Calculated properties

B2GP-PLYP-D3(BJ)//ωB97X-D3(BJ) gives gaseous C2F3 (name: trifluorovinyl radical) (remark: not checked against measurements) a vertical ionisation energy (VIE) of 10.49 eV, a vertical electron affinity of 1.55 eV and an anion VDE of 3.05 eV.
ωB97M-V//ωB97X-D3(BJ) predicts that gaseous GeH2Cl2 (name: dichlorogermane) has a vertical ionisation energy (VIE) of 11.48 eV.
B2GP-PLYP-D3(BJ)//ωB97X-D3(BJ) predicts that gaseous MoCpMe(CO)3 (name: tricarbonyl(cyclopentadienyl)(methyl)molybdenum) (remark: not checked against measurements) has a vertical ionisation energy (VIE) of 7.84 eV, an ionization energy (adiabatic) of 7.52 eV, an AEA (anion rearranges) of 0.72 eV and a vertical detachment energy of the rearranged negative ion of 2.81 eV.
CCSD(T)//ωB97X-D3(BJ) gives gaseous [CuI]2 (name: copper monoiodide dimer) a vertical ionisation energy (VIE) of 8.85 eV.